[DFT (PBE)] TiSnSe₄, two-dimensional structure (remark: doubtful): electronic DOS in a window of about ±0.2 eV centered on the Fermi energy = 0.209 states/eV per atom
[DFT-LDA] NbMoS4 (P-6m2): electronic DOS in a window of about ±0.2 eV centered on the Fermi energy = 0.433 states/eV per atom
[PW91] rhombohedral RuNi (R3̄m), +2% biaxial strain in the (0001) plane: electronic DOS in a window of about ±0.2 eV centered on the Fermi energy = 1.459 states/eV per atom
[r2SCAN meta-GGA] orthorhombic Ru₃Cu (Pmm2): electronic DOS in a window of about ±0.2 eV centered on the Fermi energy = 1.171 states/eV per atom, average band velocity magnitude at E_F = 2.931 10⁵ m/s
[DFT-LDA] orthorhombic Ir₂GeSi (Pmn2₁): electronic DOS in a window of about ±0.2 eV centered on the Fermi energy = 0.513 states/eV per atom
[DFT (PBEsol)] orthorhombic TaNbAsP (Imm2), +3% uniaxial strain along [100] (remark: doubtful: the k-mesh, or the interpolation on it, may be too coarse): electronic DOS in a window of about ±0.2 eV centered on the Fermi energy = 0.161 states/eV per atom, average band velocity magnitude at E_F = 3.183 10⁵ m/s
[PBE+D3(BJ)] trigonal ZrTiTe₄ (P3̄m1): electronic DOS in a window of about ±0.2 eV centered on the Fermi energy = 0.405 states/eV per atom
[rVV10] trigonal Ga₃PSb₂ (P3m1): electronic DOS in a window of about ±0.2 eV centered on the Fermi energy = 0.063 states/eV per atom
[rSCAN] tetragonal SrNi₂ZrO₆ (P4/mmm), at 12 GPa: electronic DOS in a window of about ±0.2 eV centered on the Fermi energy = 0.243 states/eV per atom
[rev-vdW-DF2] tetragonal YZnTlC₂ (P4̄m2), on the lattice of ScZnTlC2 (remark: doubtful): electronic DOS in a window of about ±0.2 eV centered on the Fermi energy = 0.283 states/eV per atom
[r2SCAN meta-GGA] tetragonal Zr₂HF (P4̄m2): electronic DOS in a window of about ±0.2 eV centered on the Fermi energy = 0.460 states/eV per atom, average band velocity magnitude at E_F = 3.500 10⁵ m/s
[vdW-DF-cx] BaGa2H2 (P-3m1), +3% uniaxial strain along [0001]: electronic DOS in a window of about ±0.2 eV centered on the Fermi energy = 0.058 states/eV per atom, ΔE vs. the undeformed cell = 2.796 meV per atom, longitudinal stress in uniaxial tension (+) or compression (−) = 1.665 GPa
[DFT (PBE)] orthorhombic Hf₃ZrN₄ (Imm2): electronic DOS in a window of about ±0.2 eV centered on the Fermi energy = 0.244 states/eV per atom
[DFT (PBE)] fcc Ag: electronic DOS in a window of about ±0.2 eV centered on the Fermi energy = 0.275 states/eV per atom, average band velocity magnitude at E_F = 13.90 10⁵ m/s, shear modulus (VRH average) = 27.84 GPa, Hill Young's modulus E_H = 75.81 GPa, elastic stiffness coefficient c11 = 111.3 GPa, elastic stiffness coefficient c12 = 81.31 GPa; vs experiment: shear modulus = 30.3 GPa (fcc), Young's modulus = 82.7 GPa (fcc), C11 = 124 GPa (fcc, 298 K), C12 = 90.7 GPa (single crystal)
[DFT (PBEsol)] orthorhombic PbSi₂CGe₂ (Imm2): electronic DOS in a window of about ±0.2 eV centered on the Fermi energy = 0.346 states/eV per atom
[DFT (PBEsol)] orthorhombic Al₄PSb₃ (Cmmm): electronic DOS in a window of about ±0.2 eV centered on the Fermi energy = 0.489 states/eV per atom